First-principles data

DFT (r2SCAN) gives AuGeSiP3 (No. 8) a CIELAB lightness L* of 72, a CIELAB a* of 0.00, a b* coordinate in CIELAB colour space of -2 and a chroma C* of 2. DFT (r2SCAN) gives Sn3Pt7 (No. 12) a CIELAB lightness L* of 82, a CIELAB a* of 0.00, a b* coordinate in CIELAB colour space of 4 and a chroma C* of 4. DFT (r2SCAN) predicts that Sn6Ru4Ca (No. 121) has a CIELAB lightness L* of 72, a CIELAB a* of -1, a b* coordinate in CIELAB colour space of -6 and a chroma C* of 6. DFT (r2SCAN) predicts that In3Zr12Hf (No. 123) has a CIELAB lightness L* of 80, a CIELAB a* of 1, a b* coordinate in CIELAB colour space of 3 and a chroma C* of 3. DFT (r2SCAN) predicts that Ti2Pd4Pt (C2/m) has a CIELAB lightness L* of 80, a CIELAB a* of 1, a b* coordinate in CIELAB colour space of -2 and a chroma C* of 2. DFT (r2SCAN) gives Hf4YN6 (No. 63) a CIELAB lightness L* of 47, a CIELAB a* of -3, a b* coordinate in CIELAB colour space of -13 and a chroma C* of 13. DFT (r2SCAN) gives Ni5ScP (No. 123) a CIELAB lightness L* of 81, a CIELAB a* of 3, a b* coordinate in CIELAB colour space of 7 and a chroma C* of 7. DFT (r2SCAN) gives Mo12Ge3Si (Pmmm) a CIELAB lightness L* of 81, a CIELAB a* of -1, a b* coordinate in CIELAB colour space of -2 and a chroma C* of 2.